Crystal  Symmetry  Case  Method  Remark  Result  observed
TlInTiF$_{6}$  Cm  neutral V$_{F}$ (site 1 of 4), 36-atom host supercell, chemical potentials taken from the elemental phases  r2SCAN+rVV10  doubtful: it includes the strain energy of another functional's geometry  formation energy 5.16 eV  -
α-CuInSe$_{2}$  -  -  r2SCAN  -  lattice constant a 5.807 Å; lattice constant c 11.66 Å  a = 5.782 Å (chalcopyrite)